DFT results

compound & space group & system & theory & remark & result \\
\hline
amorphous ZrO2 & - & reaction Zr-O + HBr → Zr-Br + H-O of one molecule with one Zr-O bond, at one 1.96 Å bond picked for a low transition state, with the attacked Zr bonded to 6 O, and the leaving O to 2 Zr at an angle of 146° to the bond & PBE0-D3(BJ) on r2SCAN+rVV10 geometries & the same calculation in r2SCAN+rVV10 missed its lab check on reaction energies; a learned potential made the glass; other bonds change too; the search is unsure in glasses with a metal & reaction energy (from the free gas and the empty glass, negative if favourable) -0.18 eV \\
HfF$_4$(100) with one added HfF$_4$ unit & - & reaction Hf* + 4 F* + 2 CO(g) → HfF4(CO)2(g) at the added Hf atom (originally bonded to 6 F), A = 1.52 nm² per surface cell & r2SCAN+rVV10 & not checked against measurements & overall reaction energy per atom removed 1.46 eV \\
Si_2O≡Si• dangling bond with added OH, near the Al$_2$O$_3$/Si(001) interface & - & 0.6 Å deep in Si, interface 1, top Al$_2$O$_3$/Si(001) interface & r²SCAN & one site in one model; shallow levels aren't counted; a lower structure may be missing & stable charge across the gap of Si 0.00 e \\
cubic diamond (carbon) & - & magnesium-sulfur pair (Mg$_{\mathrm{C}}$–S$_{\mathrm{C}}$), charge -1, spin 1/2, about Cs symmetry, nucleus: S with 3 C at 1.71 to 1.84 Å and 1 Mg at 2.12 Å, part of the defect and with the most spin & PBEsol on HSE06 geometries & this charge is never the stable one; probably depends on the cell's size & net spin on the atom (in its Voronoi cell) 0.170 electrons \\
HfO$_2$ film on the Si(001) substrate & - & Si vacancy (charge 0; 0.4 Å into the Si from the interface; nearest its centre are O at 2.0 Å, Si at 2.1 Å and Si at 2.2 Å) in a stack & PBEsol on HSE06 geometries & atoms' shifts narrowly missed their lab check; one small model of the interface & initial-state Si 2p binding-energy shift caused by the defect (one atom 3.9 Å from the defect's centre, the higher in value of 2 sorts there) 0.35 eV; initial-state O 1s binding-energy shift caused by the defect (one atom 3.9 Å from the defect's centre) -0.03 eV; initial-state O 1s binding-energy shift caused by the defect (one atom 4.0 Å from the defect's centre) -0.11 eV; initial-state O 1s binding-energy shift caused by the defect (one atom 4.1 Å from the defect's centre) 0.08 eV \\
unpassivated, adsorbate-free Si(001) surface, 2×1 & - & reaction PH2C(CH3)3(g) → PHC(CH3)3* + H* (dissociative adsorption) at facing atoms of two dimer rows (bare Si and bare Si), lateral cell area of 2.36 nm² & r2SCAN+rVV10 & this method missed its lab check on barriers; a state with two lone dangling bonds may have a lower, spin-polarized form & activation barrier (from the adsorbed state) 0.54 eV; transition-state energy (relative to the separated reactants) -1.28 eV; reverse barrier 1.00 eV \\
amorphous indium zinc oxide with an atomic In:Zn ratio of 1:5 & - & Zn atom (bonded to 4 O; 3.10 Å from the defect) at interstitial H (charge -1; as H on metal; nearest metals Zn at 1.7 Å, Zn at 1.7 Å, Zn at 2.9 Å, Zn at 3.1 Å and Zn at 3.2 Å) & r²SCAN & such values missed their lab check; a learned potential made the glass; usually not the lowest form at this charge & quadrupole coupling C_Q of ⁶⁷Zn 22.1 MHz; field-gradient asymmetry η 0.46 \\
a 6-atom Mn cluster on monolayer 1T-PtSe2 & - & lowest form found, unreacted with the surface & PBEsol & the same calculation in r2SCAN+rVV10 missed its lab check; rests on an intact structure that is metastable against reacting with the surface; a cluster reacted with the surface in this method; its magnetic state differs between methods; the flat form isn't level & binding energy per atom against free atoms (positive if bound) 2.68 eV \\
dissociation of adsorbed CO into C* and O* on Si-terminated TaSi$_2$(10-12) precovered with 15.7 Si atoms nm⁻² & - & lateral cell area: 1.53 nm² & harmonic transition-state theory on RPBE//rev-vdW-DF2 & the layer has a lower arrangement that the search missed; the saddle has no imaginary mode on a rigid slab; the surface itself rearranges; the layer is metastable & log10 of the reaction probability per collision from the gas (300 °C) -8.2 \\
zinc-blende CdTe & F-43m & Cl on Te's site next to interstitial H, charge 0 & r²SCAN & - & Bader charge of Te (mean over 4 atoms 5.1 Å from the defect's centre) -0.58 e; Bader charge of Cd (mean over 2 atoms 5.1 Å from the defect's centre) 0.59 e \\
PtAl$_2$ (platinum dialuminide) & Fm-3m & nitrogen in an interstitial position, N$_2$ partial pressure of 1 bar, provided no compound precipitates & RPBE on rescaled r2SCAN geometries & not checked against measurements; the lowest interstitial has a host atom off its site, which may take a high barrier to reach; in the undisturbed crystal it would dissolve less, bind to vacancies much more strongly and perhaps move faster & log10 of the solubility in N atoms per host atom (100 °C) -15.9; log10 of the solubility in N atoms per host atom (400 °C) -10.3; log10 of the solubility in N atoms per host atom (800 °C) -7.7 \\
P at the coincidence interface of Cu(111) with C-terminated 3C-SiC(-1-1-1) & - & one solute atom per 0.72 nm², matched at 13:9 surface cells, rotated by 13.9°, SiC strained by -1.4% and -1.4% & PBEsol & not checked against measurements; an idealized interface, with no sites tried inside the SiC & segregation energy from a substitutional site in bulk Cu (negative if bound) (most stable site) -0.82 eV \\